Computed values

SiC (silicon carbide) (P63mc), 4H structure, tensile strain applied along [2-1-10], other strain components free to relax; r²SCAN; length of the most stretched Si–C bond at 0% tensile strain: 1.885 Å; length of the most stretched Si–C bond at 1% tensile strain: 1.893 Å; length of the most stretched Si–C bond at 2.5% tensile strain: 1.906 Å; length of the most stretched Si–C bond at 5% tensile strain: 1.930 Å; length of the most stretched Si–C bond at 7.5% tensile strain: 1.955 Å; length of the most stretched Si–C bond at 10% tensile strain: 1.980 Å